Q: What does MACE-MPA-0 (machine-learned potential) give for CaLa₅ in No. 123?
A: The formation energy from the elements is 0.02 eV atom⁻¹.